r2SCAN gives a B-for-Al substitution next to a Si-for-Al substitution (BAl–SiAl) in wurtzite aluminum nitride (q = -1) (remark: such values missed their lab check) an initial-state N 1s binding-energy shift from the perfect crystal (one atom 3.7 Å from the defect's centre) of 0.18 eV, an initial-state N 1s binding-energy shift from the perfect crystal (one atom 4.2 Å from the defect's centre) of -0.71 eV, an initial-state N 1s binding-energy shift from the perfect crystal (one atom 4.7 Å from the defect's centre) of -0.69 eV and an initial-state N 1s binding-energy shift from the perfect crystal (one atom 4.8 Å from the defect's centre) of -1.03 eV.